{"formula": "molybdenum", "sg": "#229", "case": "pair of substitutional silicon (replacing molybdenum) and interstitial carbon atoms, 108-site supercell", "xc": "r2SCAN", "Si–C distance in the lowest-energy configuration found [angstrom]": 1.82}
{"formula": "transition state of the gas-phase reaction Ru(cyclo[CHCHCHCHN])(EtCp) + Si(NH2)4 → Ru(cyclo[CHCHCHCHN])(NH2) + Si(NH2)3(cyclo[C(CH2CH3)CHCHCHCH])", "case": "singlet path, step 1 of 2; second reactant: a molecular model of an amino group; surface modeled: silicon nitride", "xc": "ωB97X-D3(BJ)", "r_Si–C (bond formed during the reaction) [angstrom]": 2.15, "Mayer bond index of the Si-C bond that the reaction creates": 0.57}